DFT results

Task: estimate the transition-state theory on rev-vdW-DF2//r2SCAN+rVV10 result for the reaction C3H7Cl2Si* + H2 → C3H8Cl2Si + H* at a full inhibitor layer of trichloro(propyl)silane (bound by Si(nPr)Cl3 + H* → SiC3H7Cl2* + HCl; 2.7 per nm²) on a-Al2O3 with an OH site density of 7.2 sites/nm² (1.11 nm² slab cell, gas phase at 10 Pa) (remark: r2SCAN+rVV10 missed its lab check on layers' densities and losses; one patch of a glass that a learned potential made; other bonds change too; the slab has a lower form).
Answer: Arrhenius activation energy for product desorption into the gas phase at 250 °C 0.64 eV and base-10 logarithm of the product desorption rate constant in s⁻¹ at 250 °C 12.2

Q: What does transition-state theory on r2SCAN+rVV10 give for the reaction O-H* + B2H6 → O-BH2* + BH3* + H2 (with further changes of bonds) on methylated amorphous SiO2 with 2.8 Si-CH3/nm² and 1.4 OH/nm² (model of SiOCH) (1.45 nm² slab cell, gas phase at 10 Pa) (remark: not checked against measurements; one patch of a glass that a learned potential made; other bonds change too; the slab may have a lower form)?
A: The Arrhenius activation energy for product desorption into the gas phase at 250 °C is 0.19 eV, the log10 of the frequency factor for desorption of the gaseous product in s⁻¹ at 250 °C is 12.8 and the base-10 logarithm of the product desorption rate constant in s⁻¹ at 250 °C is 10.9.

Task: estimate the transition-state theory on optB88-vdW//r2SCAN+rVV10 result for the reaction [C4H9S]* + MoO2Cl2 → Cl* + [C4H9S]MoO2Cl at a full inhibitor layer of butanethiol (bound by BuSH + OH* → C4H9S* + H2O; 3.3 per nm²), less one molecule per cell, on a-HfO2 with an OH site density of 6.7 sites/nm² (1.19 nm² slab cell, gas phase at 10 Pa) (remark: not checked against measurements; one patch of a glass that a learned potential made; with estimated vibrations).
Answer: Arrhenius activation energy for product desorption into the gas phase at 400 °C 1.08 eV and base-10 logarithm of the product desorption rate constant in s⁻¹ at 400 °C 11.8

Q: What does transition-state theory on HSE06-D3(BJ)//r2SCAN+rVV10 give for the reaction O-H* + SiMe2(NMe2)2 → O-SiMe2(NMe2)* + HNMe2 (SiMe2(NMe2)2 = bis(dimethylamino)dimethylsilane) on OH- and NH-terminated β-Si3N4(0001) (6.0 OH/nm², 6.0 NH/nm²) (1.50 nm² slab cell, gas phase at 10 Pa) (remark: not checked against measurements; the slab has a lower form)?
A: The Arrhenius activation energy for product desorption into the gas phase at 250 °C is 0.80 eV and the base-10 logarithm of the product desorption rate constant in s⁻¹ at 250 °C is 8.9.

Task: estimate the transition-state theory on r2SCAN+rVV10 result for the reaction O-H* + MoO2Cl2 → O-MoO2Cl* + HCl on a-WO3 surface (4.1 OH nm⁻²) representing the native oxide of tungsten (1.46 nm² slab cell, gas phase at 10 Pa) (remark: not checked against measurements; one patch of a glass that a learned potential made; other bonds change too).
Answer: Arrhenius activation energy for product desorption into the gas phase at 250 °C 0.38 eV, log10 of the frequency factor for desorption of the gaseous product in s⁻¹ at 250 °C 15.9 and base-10 logarithm of the product desorption rate constant in s⁻¹ at 250 °C 12.3

Q: What does transition-state theory on rev-vdW-DF2//r2SCAN+rVV10 give for the reaction [CH3O]* + Ru(PhEt)(Et-chd) → [CH3O]Ru(PhEt)* + Et-chd (Ru(PhEt)(Et-chd) = (1-ethyl-1,4-cyclohexadiene)(ethylbenzene)ruthenium) at a full inhibitor layer of trimethoxy(propyl)silane (bound by Si(nPr)(OMe)3 → SiC5H13O2* + CH3O*; 1.7 per nm²) on clean TiN(100) (1.78 nm² slab cell, gas phase at 10 Pa) (remark: not checked against measurements; a spectator ligand has slipped on or left its metal; the separated products may be too high; with estimated vibrations)?
A: The Arrhenius activation energy for product desorption into the gas phase at 250 °C is 0.63 eV and the base-10 logarithm of the product desorption rate constant in s⁻¹ at 250 °C is 8.4.